Relaxed structures from a DFT study of these cases:
- an O vacancy with added H near the interface of Al2O3 on GaN(0001)
- an O vacancy near the interface of Al2O3 on GaN(0001)

They can include metastable forms and reference structures, such as a clean host or a free molecule. Learned potentials proposed many of the starting structures, and made any amorphous part.

A periodic cell (Al52Ga75H5N75O78, net moment 1 μB), relaxed in r2SCAN:
285
Lattice="11.4785 0 0 -0.4415 11.47 0 -0.3313 -0.3754 23.6772" pbc="T T T"
N 0.792 10.088 0.026
N 8.765 2.432 0.116
N 2.529 4.009 0.088
N 10.981 4.791 0.135
N 6.977 8.53 0.109
N 6.546 0.164 0.223
N 0.344 1.685 0.182
N 4.734 6.271 0.158
N 1.686 7.067 0.244
N 3.905 9.373 0.188
N 10.031 7.828 0.255
N 9.155 10.88 0.274
Ga 5.153 1.469 0.68
Ga 2.163 2.194 0.714
Ga 7.36 3.71 0.665
Ga 6.558 6.716 0.719
Ga 10.501 3.01 0.786
Ga 4.315 4.465 0.752
Ga 1.241 5.252 0.827
Ga 9.576 5.989 0.76
Ga 3.477 7.582 0.83
Ga 0.343 8.356 0.828
Ga 5.67 9.817 0.829
Ga 2.539 10.631 0.755
Ga 10.97 11.338 0.8
Ga 8.306 0.715 0.867
Ga 8.687 9.078 0.883
N 7.401 3.727 2.647
N 5.189 1.436 2.656
N 2.116 2.201 2.674
N 10.509 2.971 2.723
N 4.314 4.486 2.703
N 9.606 6.011 2.712
N 6.54 6.775 2.682
N 2.541 10.621 2.709
N 10.954 11.374 2.735
N 8.29 0.687 2.78
N 1.234 5.266 2.754
N 3.439 7.564 2.756
N 0.35 8.328 2.755
N 8.724 9.086 2.794
N 5.656 9.845 2.752
Ga 5.645 3.211 3.332
Ga 4.772 6.27 3.349
Ga 6.51 0.179 3.374
Ga 3.434 0.935 3.351
Ga 0.359 1.694 3.369
Ga 8.732 2.483 3.372
Ga 2.554 3.974 3.37
Ga 10.941 4.753 3.385
Ga 7.843 5.496 3.351
Ga 1.675 7.047 3.403
Ga 10.057 7.794 3.384
Ga 6.96 8.553 3.399
Ga 3.872 9.357 3.379
Ga 0.794 10.109 3.406
Ga 9.183 10.878 3.406
N 6.52 0.175 5.317
N 3.427 0.932 5.305
N 0.35 1.689 5.321
N 8.742 2.466 5.323
N 5.648 3.219 5.288
N 2.544 3.98 5.322
N 10.943 4.747 5.336
N 7.851 5.511 5.3
N 4.765 6.286 5.301
N 1.666 7.041 5.344
N 10.064 7.801 5.331
N 6.968 8.579 5.338
N 3.87 9.354 5.324
N 0.785 10.101 5.346
N 9.187 10.875 5.347
Ga 4.32 4.496 5.928
Ga 11.393 -0.088 5.999
Ga 8.29 0.677 5.966
Ga 5.189 1.443 5.953
Ga 2.107 2.198 5.981
Ga 10.51 2.96 5.982
Ga 7.409 3.733 5.954
Ga 1.226 5.257 5.99
Ga 9.611 6.019 5.968
Ga 6.533 6.788 5.951
Ga 3.437 7.563 5.953
Ga 0.344 8.317 5.992
Ga 8.747 9.084 5.975
Ga 5.638 9.863 5.963
Ga 2.547 10.625 5.98
N 8.293 0.667 7.919
N 5.176 1.448 7.9
N 2.098 2.197 7.941
N 10.518 2.949 7.943
N 7.415 3.737 7.903
N 4.316 4.509 7.872
N 9.607 6.018 7.917
N 6.543 6.81 7.894
N 3.427 7.571 7.902
N 0.346 8.31 7.944
N 8.765 9.087 7.925
N 5.634 9.879 7.91
N 2.534 10.626 7.928
N -0.074 -0.098 7.953
N 1.218 5.257 7.961
Ga 8.737 2.449 8.545
Ga 5.636 3.231 8.509
Ga 2.572 3.976 8.545
Ga 4.769 6.298 8.489
Ga 6.979 8.612 8.517
Ga 3.864 9.36 8.543
Ga 6.512 0.201 8.561
Ga 3.425 0.929 8.589
Ga 0.35 1.668 8.632
Ga 10.906 4.745 8.579
Ga 7.843 5.524 8.559
Ga 1.678 7.053 8.577
Ga 10.066 7.785 8.587
Ga 0.791 10.081 8.616
Ga 9.194 10.877 8.579
N 5.633 3.254 10.439
N 4.781 6.322 10.413
N 6.486 0.25 10.513
N 3.401 0.926 10.549
N 8.738 2.451 10.487
N 2.602 3.975 10.51
N 7.814 5.531 10.524
N 10.069 7.752 10.545
N 6.99 8.663 10.451
N 3.854 9.374 10.487
N 9.217 10.886 10.529
N 0.346 1.637 10.633
N 10.875 4.742 10.558
N 1.697 7.029 10.567
N 0.803 10.02 10.584
Ga 1.224 5.215 11.002
Ga 10.475 2.928 11.14
Ga 7.393 3.719 11.056
Ga 4.377 4.56 11.067
Ga 6.51 6.867 11.069
Ga 3.488 7.586 11.09
Ga 8.774 9.11 11.088
Ga 5.634 9.921 11.058
Ga 8.28 0.667 11.182
Ga 5.144 1.525 11.179
Ga 2.123 2.215 11.206
Ga 2.539 10.613 11.211
Ga 9.535 6.017 11.272
Ga 0.34 8.238 11.251
Ga -0.51 11.274 11.295
H 8.312 0.617 12.717
O 1.094 5.032 12.839
O 6.579 7.379 12.839
O 7.32 3.379 12.89
O 4.78 4.794 12.911
O 3.878 7.506 12.898
O 9.072 8.969 12.925
O 5.346 9.988 12.88
O 4.785 1.959 12.957
O 1.834 2.46 13.053
O 10.394 3.009 13.09
O 9.024 6.13 13.141
O -0.247 10.718 13.098
O 2.564 10.847 13.104
O 0.217 7.867 13.174
Al 5.605 3.333 13.741
Al 8.138 7.675 13.655
Al 0.51 3.59 13.786
Al 5.293 8.373 13.802
Al 8.736 2.913 13.886
Al 4.017 6.061 13.923
Al 0.826 6.384 13.932
Al 4.18 10.881 13.929
Al 10.571 9.216 14.055
Al 1.133 11.162 14.302
Al 2.847 2.426 14.527
O 8.644 1.346 14.762
O -0.305 5.252 14.833
O 2.411 6.209 14.762
Al 9.329 5.737 14.911
O 6.961 8.613 14.859
O 5.524 0.472 15.007
O 4.106 3.646 14.991
O 4.254 9.416 14.977
O 5.069 6.851 15.079
O 9.631 7.622 15.111
O 0.401 0.805 15.162
O 3.024 0.777 15.24
O 8.973 4.014 15.208
O 0.716 9.655 15.241
O 9.443 10.244 15.22
O 6.623 2.997 15.25
Al 10.132 0.502 15.366
O 1.349 3.167 15.37
Al 7.009 1.188 15.584
O 7.522 5.941 15.674
Al 7.957 9.638 15.935
Al 6.491 7.318 16.127
Al 7.459 4.227 16.31
Al 4.488 0.848 16.488
Al 2.41 6.491 16.507
O 7.252 11.094 16.547
Al 0.615 1.972 16.62
Al -0.178 5.054 16.631
Al 4.356 3.987 16.718
Al 4.066 9.157 16.663
O 10.318 1.402 16.864
O 0.749 6.458 16.942
O 2.577 8.218 16.854
Al 0.981 9.124 16.888
O 9.721 5.831 16.989
Al 9.606 7.61 17.007
O 7.964 8.286 17.098
O 6.14 1.436 17.208
O 3.826 2.39 17.264
O 5.926 4.541 17.404
O 3.24 5.23 17.413
O 5.334 8.067 17.368
O 10.779 8.874 17.44
O -0.073 3.53 17.503
O 3.971 10.759 17.454
O 8.49 3.835 17.814
Al 9.579 2.48 18.02
Al 7.154 0.366 18.061
O 1.52 1.41 18.108
O 1.561 9.875 18.474
Al 9.064 5.364 18.734
O 8.479 1.209 18.765
Al 3.267 2.323 18.93
O 9.664 7.226 19.045
Al 5.07 7.685 19.079
Al 10.273 9.306 19.107
Al 1.53 -0.004 19.202
Al 5.86 4.646 19.225
O 5.911 10.793 19.245
O 2.125 3.695 19.307
O 8.681 10.126 19.326
Al 4.083 10.67 19.342
O -0.628 11.021 19.286
Al 0.306 3.473 19.388
O 10.73 4.975 19.437
Al 2.903 5.339 19.354
O 4.629 6.024 19.419
O 3.754 8.833 19.423
O 10.574 2.186 19.504
O 1.675 6.67 19.459
Al 9.862 0.498 19.64
O 3.391 0.621 19.594
Al 1.943 8.466 19.644
O 4.809 3.237 19.679
O 7.539 5.167 19.818
Al -0.191 6.679 19.796
Al 7.121 9.673 19.833
O 6.528 8.058 19.969
O 0.111 8.511 20.072
O 1.569 -0.247 21.129
O 0.559 3.634 21.3
O 2.992 5.164 21.291
O 3.984 10.659 21.321
O 9.309 0.61 21.381
O 6.928 2.675 21.397
O 5.67 4.815 21.51
O 10.767 6.34 21.544
O 2.036 8.691 21.459
O 3.388 2.305 21.56
Al 5.16 3.007 21.57
O 9.145 3.772 21.561
Al 7.474 4.539 21.599
O 7.217 9.801 21.608
Al 3.151 0.478 21.681
H 8.116 7.248 21.653
O 4.8 7.687 21.727
O 10.04 9.316 21.715
Al 0.482 9.629 21.764
Al 8.507 2.123 21.931
Al 2.228 3.664 21.89
Al 10.673 4.55 21.946
Al 6.581 8.136 21.89
Al 4.408 5.95 21.982
Al 3.647 9.05 22.02
Al 9.681 7.596 22.124
Al 8.753 10.481 22.143
H 0.007 1.293 22.837
H 6.245 -0.27 22.881
H 1.36 6.711 22.901
N 3.089 0.51 23.644
N 5.259 2.846 23.622
N 7.545 5.094 23.57

A periodic cell (Al52Ga75H5N75O78, charge -1), relaxed in r2SCAN:
285
Lattice="11.4785 0 0 -0.4415 11.47 0 -0.3313 -0.3754 23.6772" pbc="T T T"
N 3.442 0.9 0.001
N 5.609 3.225 0.007
N 8.741 2.458 0.122
N 2.535 4.016 0.082
N 10.958 4.799 0.107
N 7.879 5.483 0.097
N 4.774 6.268 0.135
N 0.845 10.143 0.141
N 6.549 0.176 0.243
N 0.344 1.707 0.206
N 1.697 7.079 0.244
N 10.072 7.869 0.223
N 6.997 8.55 0.16
N 3.917 9.379 0.19
N 9.168 10.906 0.303
Ga 5.18 1.487 0.699
Ga 2.17 2.21 0.709
Ga 7.367 3.732 0.702
Ga 4.335 4.479 0.73
Ga 6.575 6.758 0.738
Ga 10.471 3.029 0.762
Ga 1.228 5.254 0.783
Ga 9.596 6.032 0.769
Ga 3.511 7.572 0.79
Ga 0.368 8.378 0.842
Ga 5.704 9.82 0.801
Ga 2.598 10.65 0.802
Ga 10.965 11.367 0.832
Ga 8.306 0.736 0.861
Ga 8.699 9.094 0.868
N 5.196 1.443 2.69
N 2.122 2.209 2.685
N 10.508 2.984 2.724
N 7.406 3.727 2.705
N 4.317 4.497 2.71
N 1.235 5.272 2.735
N 9.629 6.036 2.737
N 6.538 6.791 2.729
N 3.45 7.567 2.743
N 8.297 0.696 2.793
N 0.366 8.339 2.773
N 8.743 9.095 2.804
N 5.663 9.858 2.758
N 2.564 10.632 2.752
N 10.962 11.389 2.77
Ga 5.647 3.222 3.338
Ga 7.853 5.51 3.342
Ga 4.777 6.278 3.348
Ga 6.517 0.182 3.374
Ga 3.444 0.95 3.364
Ga 0.361 1.715 3.367
Ga 8.737 2.487 3.381
Ga 2.559 3.988 3.353
Ga 10.948 4.764 3.376
Ga 1.689 7.049 3.384
Ga 10.07 7.811 3.392
Ga 6.97 8.568 3.389
Ga 3.893 9.354 3.374
Ga 0.808 10.122 3.409
Ga 9.185 10.886 3.404
N 6.524 0.18 5.328
N 3.43 0.94 5.322
N 0.354 1.697 5.328
N 8.749 2.468 5.341
N 5.647 3.225 5.305
N 2.545 3.986 5.32
N 10.948 4.752 5.338
N 7.859 5.518 5.308
N 4.766 6.29 5.311
N 1.672 7.043 5.338
N 10.071 7.809 5.345
N 6.976 8.588 5.344
N 3.877 9.353 5.331
N 0.791 10.106 5.355
N 9.19 10.88 5.356
Ga 7.413 3.741 5.949
Ga 4.32 4.502 5.926
Ga 6.539 6.795 5.943
Ga -0.082 -0.083 5.994
Ga 8.293 0.68 5.969
Ga 5.195 1.448 5.957
Ga 2.11 2.205 5.979
Ga 10.515 2.967 5.983
Ga 1.23 5.262 5.983
Ga 9.616 6.024 5.964
Ga 3.44 7.564 5.951
Ga 0.353 8.32 5.988
Ga 8.751 9.089 5.976
Ga 5.645 9.866 5.963
Ga 2.554 10.627 5.978
N 8.293 0.664 7.925
N 5.179 1.446 7.905
N 2.099 2.197 7.942
N 10.522 2.95 7.946
N 7.416 3.737 7.904
N 4.316 4.508 7.873
N 9.61 6.017 7.918
N 6.544 6.81 7.893
N 3.428 7.569 7.901
N 0.35 8.308 7.943
N 8.767 9.085 7.929
N 5.635 9.877 7.913
N 2.537 10.624 7.929
N -0.072 -0.099 7.952
N 1.219 5.257 7.959
Ga 8.739 2.449 8.542
Ga 5.636 3.231 8.506
Ga 2.574 3.976 8.543
Ga 4.772 6.298 8.488
Ga 6.979 8.611 8.52
Ga 3.867 9.357 8.544
Ga 6.512 0.197 8.568
Ga 3.426 0.927 8.587
Ga 0.351 1.665 8.63
Ga 10.907 4.746 8.582
Ga 7.845 5.525 8.558
Ga 1.68 7.052 8.577
Ga 10.068 7.783 8.588
Ga 0.793 10.078 8.613
Ga 9.196 10.874 8.581
N 5.629 3.247 10.433
N 4.78 6.317 10.409
N 6.482 0.244 10.52
N 3.397 0.918 10.543
N 8.739 2.447 10.481
N 2.601 3.97 10.503
N 7.813 5.527 10.521
N 10.068 7.746 10.542
N 6.984 8.66 10.453
N 3.852 9.365 10.485
N 9.214 10.878 10.528
N 0.344 1.628 10.625
N 10.876 4.739 10.558
N 1.696 7.025 10.56
N 0.799 10.012 10.576
Ga 1.226 5.211 11.004
Ga 10.475 2.922 11.141
Ga 7.389 3.714 11.051
Ga 4.377 4.555 11.069
Ga 6.508 6.861 11.076
Ga 3.488 7.577 11.097
Ga 8.768 9.1 11.097
Ga 5.628 9.913 11.076
Ga 8.28 0.663 11.179
Ga 5.138 1.52 11.183
Ga 2.121 2.208 11.202
Ga 2.536 10.602 11.206
Ga 9.532 6.014 11.284
Ga 0.337 8.231 11.256
Ga -0.514 11.262 11.297
H 8.326 0.614 12.713
O 1.119 5.025 12.835
O 6.574 7.371 12.839
O 7.307 3.351 12.872
O 4.782 4.789 12.903
O 3.862 7.485 12.9
O 9.058 8.946 12.923
O 5.313 9.974 12.89
O 4.754 1.963 12.951
O 1.83 2.447 13.036
O 10.395 2.993 13.076
O 9.027 6.114 13.136
O -0.261 10.695 13.088
O 2.545 10.81 13.088
O 0.217 7.843 13.162
Al 5.597 3.321 13.745
Al 8.13 7.654 13.679
Al 0.511 3.587 13.79
Al 5.281 8.359 13.824
Al 8.724 2.884 13.874
Al 4.008 6.041 13.937
Al 0.833 6.37 13.939
Al 4.142 10.864 13.96
Al 10.55 9.187 14.076
Al 1.119 11.131 14.299
Al 2.86 2.396 14.507
O 8.64 1.319 14.748
O -0.288 5.209 14.813
O 2.407 6.199 14.783
Al 9.328 5.719 14.929
O 6.943 8.609 14.857
O 5.531 0.454 15.001
O 4.1 3.646 14.975
O 4.231 9.398 14.994
O 5.066 6.845 15.069
O 9.628 7.62 15.096
O 3.045 0.727 15.192
O 0.406 0.778 15.163
O 6.62 2.962 15.231
O 8.95 3.998 15.168
O 0.692 9.623 15.23
O 9.425 10.239 15.205
O 1.365 3.133 15.347
Al 10.132 0.492 15.367
Al 7.014 1.159 15.597
O 7.499 5.93 15.635
Al 7.951 9.62 15.942
Al 6.479 7.305 16.151
Al 7.439 4.211 16.285
Al 4.497 0.824 16.494
Al 2.39 6.49 16.536
Al 0.618 1.977 16.621
Al -0.174 5.045 16.622
O 7.254 11.079 16.559
Al 4.332 3.977 16.717
Al 4.045 9.137 16.691
O 10.32 1.438 16.832
O 9.704 5.78 16.888
O 0.712 6.483 16.924
O 2.542 8.22 16.852
Al 0.941 9.11 16.896
Al 9.593 7.572 17.049
O 7.943 8.251 17.076
O 6.138 1.409 17.213
O 3.797 2.364 17.216
O 5.907 4.52 17.365
O 3.215 5.215 17.423
O 5.29 8.024 17.376
O 10.718 8.914 17.413
O -0.009 3.543 17.5
O 3.96 10.746 17.46
O 8.482 3.794 17.763
Al 9.548 2.443 18.027
Al 7.14 0.336 18.09
O 1.519 1.407 18.092
O 1.506 9.869 18.485
Al 9.016 5.332 18.695
O 8.487 1.171 18.756
Al 3.277 2.315 18.908
O 9.65 7.116 18.907
Al 5.048 7.677 19.121
Al 10.29 9.375 19.093
Al 1.538 0.015 19.207
Al 5.868 4.6 19.216
O 5.904 10.759 19.261
O -0.627 11.071 19.3
Al 0.3 3.465 19.395
O 2.123 3.669 19.353
O 10.673 4.92 19.444
Al 2.916 5.319 19.41
O 4.641 5.991 19.449
O 3.697 8.824 19.414
O 8.688 10.124 19.402
Al 4.083 10.654 19.368
O 10.553 2.197 19.5
O 1.666 6.636 19.471
O 3.384 0.611 19.572
O 4.783 3.201 19.598
Al 9.846 0.514 19.712
O 7.497 5.214 19.691
Al 1.871 8.451 19.668
Al -0.239 6.635 19.758
O 6.529 8.066 19.913
Al 7.116 9.669 19.937
O 0.029 8.428 19.993
O 1.57 -0.138 21.169
H 8.545 7.75 21.207
O 0.519 3.637 21.315
O 3.053 5.15 21.311
O 3.956 10.656 21.324
O 9.302 0.658 21.429
O 6.685 1.941 21.361
Al 5.221 2.849 21.533
O 5.728 4.58 21.485
O 10.786 6.317 21.527
O 1.963 8.773 21.471
O 3.407 2.298 21.575
O 8.882 3.879 21.593
Al 3.181 0.5 21.702
Al 7.421 5.248 21.707
O 4.728 7.69 21.669
O 7.242 9.721 21.687
O 10.224 9.509 21.809
Al 8.299 2.153 21.904
Al 2.23 3.67 21.865
Al 10.547 4.527 21.887
Al 4.566 5.911 21.922
Al 6.695 7.833 21.852
Al 0.534 9.807 21.913
Al 3.636 9.035 22.004
Al 9.845 7.72 22.071
Al 8.754 10.499 22.154
H 6.265 -0.213 22.899
H -0.013 1.308 22.862
H 1.353 6.721 22.9

A periodic cell (Al52Ga75H5N75O78, net moment 1 μB), relaxed in r2SCAN:
285
Lattice="11.4785 0 0 -0.4415 11.47 0 -0.3313 -0.3754 23.6772" pbc="T T T"
N 7.881 5.523 0.007
N 8.741 2.461 0.103
N 2.529 4.01 0.081
N 10.956 4.793 0.101
N 4.762 6.265 0.132
N 6.986 8.544 0.139
N 0.815 10.113 0.067
N 6.546 0.173 0.227
N 0.34 1.697 0.19
N 1.693 7.071 0.245
N 3.91 9.376 0.194
N 10.065 7.854 0.271
N 9.157 10.898 0.287
Ga 5.168 1.484 0.685
Ga 2.163 2.202 0.706
Ga 7.362 3.741 0.666
Ga 4.322 4.474 0.734
Ga 6.556 6.755 0.743
Ga 10.477 3.019 0.758
Ga 1.226 5.249 0.79
Ga 9.599 6.019 0.78
Ga 3.499 7.571 0.8
Ga 0.369 8.373 0.845
Ga 5.686 9.827 0.81
Ga 2.563 10.64 0.77
Ga 10.967 11.351 0.806
Ga 8.302 0.739 0.853
Ga 8.693 9.092 0.877
N 5.193 1.444 2.671
N 2.118 2.207 2.676
N 10.507 2.981 2.713
N 7.405 3.74 2.663
N 4.313 4.496 2.702
N 1.231 5.271 2.734
N 9.62 6.027 2.733
N 6.537 6.789 2.713
N 3.447 7.565 2.743
N 2.551 10.63 2.725
N 10.959 11.383 2.746
N 8.293 0.699 2.779
N 0.364 8.338 2.772
N 8.733 9.095 2.801
N 5.66 9.857 2.751
Ga 5.647 3.223 3.326
Ga 7.848 5.509 3.35
Ga 4.772 6.276 3.349
Ga 6.514 0.186 3.369
Ga 3.439 0.945 3.352
Ga 0.358 1.707 3.36
Ga 8.733 2.493 3.367
Ga 2.555 3.985 3.354
Ga 10.946 4.758 3.379
Ga 1.685 7.047 3.389
Ga 10.066 7.809 3.388
Ga 6.965 8.568 3.396
Ga 3.882 9.357 3.368
Ga 0.803 10.122 3.409
Ga 9.184 10.889 3.399
N 6.523 0.182 5.318
N 3.429 0.94 5.309
N 0.351 1.697 5.319
N 8.745 2.473 5.324
N 5.649 3.227 5.289
N 2.545 3.987 5.315
N 10.947 4.752 5.335
N 7.856 5.52 5.304
N 4.766 6.292 5.305
N 1.671 7.044 5.338
N 10.069 7.809 5.337
N 6.973 8.588 5.341
N 3.874 9.357 5.321
N 9.189 10.883 5.347
N 0.789 10.109 5.35
Ga 5.193 1.45 5.95
Ga 7.412 3.741 5.949
Ga 4.32 4.502 5.923
Ga 6.536 6.796 5.947
Ga 3.439 7.568 5.95
Ga -0.083 -0.08 5.995
Ga 8.293 0.684 5.963
Ga 2.108 2.205 5.976
Ga 10.513 2.967 5.979
Ga 1.23 5.262 5.985
Ga 9.616 6.026 5.964
Ga 0.351 8.322 5.987
Ga 8.75 9.092 5.973
Ga 5.641 9.869 5.96
Ga 2.552 10.63 5.976
N 8.295 0.67 7.917
N 5.179 1.451 7.897
N 2.1 2.201 7.937
N 10.521 2.952 7.941
N 7.418 3.74 7.9
N 4.317 4.511 7.869
N 9.611 6.021 7.915
N 6.545 6.813 7.892
N 3.43 7.574 7.899
N 0.351 8.312 7.941
N 8.769 9.09 7.924
N 5.636 9.881 7.908
N 2.538 10.629 7.926
N -0.071 -0.094 7.951
N 1.22 5.26 7.958
Ga 8.739 2.453 8.543
Ga 5.639 3.235 8.506
Ga 2.575 3.979 8.543
Ga 4.772 6.301 8.487
Ga 6.982 8.615 8.516
Ga 3.867 9.362 8.543
Ga 6.514 0.202 8.56
Ga 3.427 0.933 8.587
Ga 0.353 1.671 8.631
Ga 10.908 4.749 8.579
Ga 7.846 5.528 8.558
Ga 1.681 7.056 8.576
Ga 10.069 7.788 8.586
Ga 0.794 10.084 8.613
Ga 9.197 10.88 8.578
N 5.635 3.255 10.432
N 4.783 6.322 10.409
N 6.991 8.664 10.449
N 6.487 0.248 10.51
N 3.4 0.927 10.544
N 8.74 2.453 10.482
N 2.603 3.976 10.506
N 7.817 5.532 10.521
N 10.071 7.752 10.541
N 3.855 9.373 10.485
N 9.218 10.886 10.525
N 0.348 1.638 10.63
N 10.877 4.744 10.556
N 1.699 7.03 10.561
N 0.804 10.02 10.578
Ga 1.226 5.217 11.004
Ga 10.475 2.929 11.143
Ga 7.393 3.719 11.056
Ga 4.38 4.559 11.068
Ga 6.512 6.867 11.071
Ga 3.491 7.584 11.093
Ga 8.774 9.109 11.093
Ga 5.635 9.919 11.065
Ga 8.282 0.668 11.179
Ga 5.147 1.525 11.177
Ga 2.126 2.216 11.211
Ga 2.541 10.612 11.21
Ga 9.536 6.019 11.277
Ga 0.341 8.239 11.253
Ga -0.509 11.273 11.296
H 8.32 0.616 12.713
O 1.103 5.035 12.837
O 6.584 7.378 12.836
O 4.786 1.958 12.948
O 7.317 3.374 12.885
O 4.778 4.788 12.907
O 3.873 7.493 12.898
O 9.072 8.961 12.924
O 5.336 9.978 12.882
O 1.833 2.463 13.053
O 10.392 3.007 13.083
O 9.03 6.124 13.138
O -0.249 10.717 13.092
O 2.561 10.834 13.096
O 0.222 7.861 13.166
Al 5.603 3.326 13.746
Al 8.141 7.668 13.666
Al 0.504 3.598 13.79
Al 5.293 8.362 13.812
Al 8.728 2.902 13.888
Al 4.013 6.049 13.932
Al 0.831 6.384 13.938
Al 4.17 10.869 13.941
Al 10.568 9.211 14.066
Al 1.13 11.158 14.304
Al 2.84 2.422 14.539
O 8.638 1.332 14.754
O -0.299 5.236 14.823
O 2.41 6.202 14.776
Al 9.328 5.729 14.922
O 6.959 8.608 14.859
O 5.522 0.465 15.006
O 4.103 3.649 14.989
O 4.25 9.405 14.984
O 5.075 6.845 15.069
O 9.634 7.619 15.107
O 0.4 0.797 15.169
O 3.024 0.758 15.221
O 6.624 2.981 15.246
O 8.969 4.005 15.201
O 0.708 9.645 15.232
O 9.436 10.243 15.215
Al 10.128 0.501 15.37
O 1.342 3.162 15.369
Al 7.009 1.17 15.596
O 7.517 5.932 15.659
Al 7.956 9.629 15.942
Al 6.49 7.309 16.138
Al 7.451 4.219 16.308
Al 4.488 0.834 16.492
Al 2.403 6.487 16.527
Al 0.606 1.978 16.629
Al -0.174 5.045 16.625
O 7.248 11.084 16.555
Al 4.351 3.98 16.728
Al 4.06 9.144 16.676
O 10.31 1.434 16.847
O 0.735 6.461 16.94
O 2.562 8.217 16.85
Al 0.97 9.125 16.888
O 9.717 5.808 16.956
Al 9.608 7.595 17.03
O 7.96 8.268 17.091
O 6.135 1.418 17.216
O 3.802 2.375 17.236
O 5.922 4.532 17.396
O 3.237 5.225 17.431
O 5.314 8.035 17.369
O 10.76 8.895 17.424
O -0.048 3.544 17.519
O 3.967 10.749 17.456
O 8.479 3.823 17.81
Al 9.55 2.46 18.034
Al 7.139 0.342 18.083
O 1.51 1.412 18.108
O 1.538 9.872 18.478
Al 9.045 5.364 18.718
O 8.482 1.177 18.757
Al 3.267 2.316 18.919
O 9.677 7.19 18.988
Al 5.061 7.67 19.094
Al 10.286 9.334 19.097
Al 1.531 0.002 19.204
Al 5.869 4.613 19.235
O 2.115 3.678 19.341
O 5.911 10.747 19.252
O -0.633 11.045 19.291
Al 0.296 3.463 19.398
Al 2.914 5.318 19.39
O 3.731 8.82 19.41
O 8.687 10.109 19.37
Al 4.085 10.656 19.357
O 10.546 2.194 19.516
O 10.684 4.944 19.484
O 4.641 6.001 19.467
O 1.674 6.649 19.471
O 3.383 0.61 19.58
O 4.778 3.222 19.624
Al 9.847 0.501 19.686
Al 1.921 8.456 19.652
O 7.518 5.25 19.758
Al -0.199 6.662 19.794
O 6.532 8.03 19.942
Al 7.123 9.642 19.881
O 0.085 8.487 20.05
O 1.563 -0.211 21.144
O 6.703 2.008 21.341
O 0.524 3.617 21.316
O 3.034 5.141 21.305
O 3.963 10.649 21.321
O 9.296 0.627 21.411
Al 5.206 2.864 21.533
O 5.732 4.626 21.488
O 2.005 8.717 21.466
O 3.392 2.287 21.565
O 8.91 3.865 21.581
O 10.814 6.329 21.555
H 8.302 7.209 21.577
O 7.254 9.685 21.645
Al 3.158 0.477 21.687
Al 7.472 5.109 21.676
O 4.741 7.687 21.698
O 10.112 9.38 21.762
Al 0.493 9.685 21.804
Al 8.32 2.127 21.891
Al 2.225 3.655 21.871
Al 10.577 4.523 21.886
Al 4.514 5.904 21.929
Al 6.593 7.953 21.879
Al 3.635 9.04 22.018
Al 9.783 7.639 22.133
Al 8.743 10.482 22.147
H -0.009 1.3 22.846
H 6.248 -0.217 22.883
H 1.352 6.718 22.902
N 3.098 0.517 23.661
N 5.269 2.855 23.658
